When gold indium tin antimonide (Au$_4$In$_3$Sn$_3$Sb$_2$) [R3m, no. 160] (+1% equibiaxial strain in (0001), other strain components zero) is calculated with DFT (PBEsol), the density of states N(E) averaged over approximately E$_F$ ± 0.4 eV is 0.441 states/eV per atom, the total energy per atom referenced to zero strain is 2.363 meV per atom and the ⟨σ$_∥$⟩ (tension positive) is 1.463 GPa. We ran DFT-LDA on uranium antimonide (USb$_2$) [Pnma, no. 62] and found that its density of states N(E) averaged over approximately E$_F$ ± 0.4 eV is 2.407 states/eV per atom and its largest single-site spin moment (m$_{max}$) is 1.921 μB. Measurements on USb2 (ZrSiS type, P4/nmm) find an ordered moment of 1.9 μB (for U). When InGa$_5$N$_5$As [P3m1, no. 156] is calculated with rev-vdW-DF2, the density of states N(E) averaged over approximately E$_F$ ± 0.4 eV is 0.122 states/eV per atom. We ran DFT (r2SCAN) on lanthanum manganese oxide (La$_2$Mn$_2$O$_5$) [Pbam, no. 55] (at the lattice parameters of La$_2$Cu$_2$O$_5$) and found that its density of states N(E) averaged over approximately E$_F$ ± 0.4 eV is 0.138 states/eV per atom, its DOS spin polarization near E$_F$ is 64.91 % and its largest single-site spin moment (m$_{max}$) is 3.825 μB. When intermetallic Ti$_3$Ru$_2$Ir [I4/mmm, no. 139] (-1.2% equibiaxial strain in (001)) is calculated with optPBE-vdW, the density of states N(E) averaged over approximately E$_F$ ± 0.4 eV is 0.884 states/eV per atom. When vanadium tin platinum selenide (VSn$_2$PtSe$_8$) [P3m1, no. 156] (+1.6% uniaxial strain parallel to [0001]) is calculated with DFT-LDA, the density of states N(E) averaged over approximately E$_F$ ± 0.4 eV is 0.384 states/eV per atom, the DOS spin polarization near E$_F$ is 55.49 % and the largest single-site spin moment (m$_{max}$) is 1.399 μB. When tantalum tin platinum sulfide (TaSn$_2$PtS$_8$) [P2/m, no. 10] is calculated with SCAN+rVV10, the density of states N(E) averaged over approximately E$_F$ ± 0.4 eV is 0.235 states/eV per atom. We ran DFT (r2SCAN) on scandium bismuth ruthenium oxide (ScBi$_3$Ru$_2$O$_9$) [C2/m, no. 12] (at 15 GPa) and found that its density of states N(E) averaged over approximately E$_F$ ± 0.4 eV is 0.267 states/eV per atom, its DOS spin polarization near E$_F$ is -70.20 % and its largest single-site spin moment (m$_{max}$) is 0.725 μB.